Simulation summary

monoclinic HfZrTiS6 (No. 8) by rVV10 → lowest zone-center optical phonon frequency (negative if imaginary) -76.50 cm⁻¹
cubic Li4HF3 (No. 221), +0.75% shear strain between [110] and [001] by PBEsol → lowest zone-center optical phonon frequency (negative if imaginary) 234.8 cm⁻¹, direction-averaged optical dielectric constant 2.364, long-wavelength index of refraction (isotropic average) 1.537
cubic Co3Ni (No. 221), at 4.5 GPa by r2SCAN → near-Fermi-level density of states (DOS, window half-width ≈ 0.2 eV) 0.757 states/eV per atom, average v_F 3.757 10⁵ m/s, spin polarization near E_F -67.86 %, highest spin moment of any atom 1.952 Bohr magnetons
tetragonal PtNi2Co3 (No. 123) by r2SCAN → lowest zone-center optical phonon frequency (negative if imaginary) 81.67 cm⁻¹
orthorhombic Mg3HfZr2Ni6 (No. 71) by PET-OMat-S (machine-learned potential) → shear sound speed (polycrystalline) 2.610 km s⁻¹, θ_D from elastic constants 352.2 K
Rb2Na2HgAs2 (R-3m) by HSE06 (remark: without LO-TO splitting) → highest-frequency Γ mode without LO–TO splitting 237 cm⁻¹
tetragonal Ti3Mo2Pt (No. 123) by rev-vdW-DF2 → near-Fermi-level density of states (DOS, window half-width ≈ 0.2 eV) 1.011 states/eV per atom
orthorhombic Cd2Hg2SeTe3 (No. 25) by Stillinger-Weber (force field) → mean atomic volume 32.3 Å³ per atom
rhombohedral Ba2AuP (No. 160) by HSE06 → theoretical smallest valence-to-conduction band gap at the same k-point 1.357 eV
hexagonal Hf2GeN (No. 194), -2.4% biaxial strain in the (0001) plane by HSE06 → theoretical band-gap energy 0.00 eV
NiCuGa2 (I-4m2) by PET-OMat-S (machine-learned potential) → elastic stiffness c44 44.38 GPa, Poisson's ratio ν_H in the Hill approximation 0.366, longitudinal sound velocity v_l (polycrystalline) 4.524 km s⁻¹, shear sound speed (polycrystalline) 2.078 km s⁻¹, θ_D from elastic constants 296.0 K
tetragonal Ba4Sr2ZrO8 (No. 139) by r2SCAN → ΔE_f -3.02 eV atom⁻¹
tetragonal RbKCa2P2 (No. 99) by PBEsol → harmonic mean of the directional hole effective masses 0.914 m0, Voigt–Reuss–Hill shear modulus 11.40 GPa, Young's modulus E in the Hill approximation 29.80 GPa, elastic stiffness c11 52.68 GPa, elastic stiffness c12 4.94 GPa
trigonal AlB2P3 (No. 156) by PET-OMAD-S (machine-learned potential) (remark: without LO-TO splitting) → highest-frequency Γ mode without LO–TO splitting 743 cm⁻¹
rock-salt AlP (Fm-3m) by GFN1-xTB (tight binding) → mean atomic volume 17.3 Å³ per atom
hexagonal CsScO2 (No. 194) by PBEsol → θ_D from elastic constants 413.7 K
Hf2RuAl3 (R-3m) by HISS → theoretical band-gap energy 0.00 eV
monoclinic Sr2YAgSe4 (No. 10), at 2 GPa by DD-PBE0 → theoretical smallest valence-to-conduction band gap at the same k-point 2.250 eV
tetragonal CaMgZn (No. 107) by HSE06 (remark: doubtful: it relaxed to a cell whose proportions differ from the given one's by over 8%) → near-Fermi-level density of states (DOS, window half-width ≈ 0.2 eV) 0.342 states/eV per atom, average v_F 9.148 10⁵ m/s
triclinic CdGaAlSeS2Te (No. 1) by PBEsol → harmonic mean of the directional hole effective masses 0.361 m0, Voigt–Reuss–Hill shear modulus 20.33 GPa, Young's modulus E in the Hill approximation 51.77 GPa, Poisson's ratio ν_H in the Hill approximation 0.274, longitudinal sound velocity v_l (polycrystalline) 3.802 km s⁻¹
tetragonal Ba2Zn2BiSbF2 (No. 99) by PBEsol → mean atomic volume 23.7 Å³ per atom
Cs4BaSr3Bi4 (I-42m), +1.6% biaxial strain in the (001) plane by HSE06 (remark: without LO-TO splitting) → highest-frequency Γ mode without LO–TO splitting 130 cm⁻¹
tetragonal Cd2SSe (No. 115), +4.5% biaxial strain in the (110) plane by evGW@r2SCAN → theoretical smallest valence-to-conduction band gap at the same k-point 1.573 eV
trigonal Mg2STe (No. 156) by WC → mean atomic volume 27.5 Å³ per atom